Simulation summary

- aqueous [Hg(C2H8N2)(OH)(H2O)]⁺, distorted seesaw, singlet, ligand bound by 2 amine N; ligand, in any protonation state: ethylenediamine: ωB97M-V/SMD//B3LYP-D4 with no outer waters lowest mercury–amine N Wiberg bond order 0.08, largest Hg–N(amine) Wiberg bond index of the ligand 0.34, WBI(Hg–OH) 0.44